DFT results

r2SCAN predicts that Nb₅Ge₃ in P6₃/mcm, No. 193 has a ΔHf of -0.48 eV per atom.

r2SCAN gives CuLaAs₂ in P4/nmm, No. 129 a ΔHf of -0.99 eV per atom.

r2SCAN+rVV10 gives IrCoNa₂S₄ in P-3m1, No. 164 a ΔHf of -0.83 eV per atom.

r2SCAN predicts that cubic Laves phase PuNi2 in Fd-3m has a ΔHf of -0.30 eV per atom.

r2SCAN predicts that Eu₂H₂S in P-3m1, No. 164 has a ΔHf of -1.37 eV per atom.

r2SCAN predicts that Cu₇Ba₂S₆ in Amm2, No. 38 has a ΔHf of -0.85 eV per atom.

r2SCAN gives ordered Mg₀.₅Zn₂.₅N₂ in C2, No. 5 a ΔHf of -0.13 eV per atom.

r2SCAN predicts that Na₂PO₃ in C2/m, No. 12 has a ΔHf of -2.28 eV per atom.